- bare (101) surface of anatase TiO2, surface Ti atom (bonded to 5 O, and to F of the adsorbate; 0.6 Å below the adsorbate-free surface's top heavy atom) beside reacted ClF3 (split into ClF2 (on O) and F (on Ti)), at a coverage of 0.86/nm²: r²SCAN+rVV10 (remark: other products may be lower) minimum bond distance r_min(Ti–O) 1.93 Å, longest Ti–O bond 2.03 Å, bond length between surface Ti and adsorbate F 1.83 Å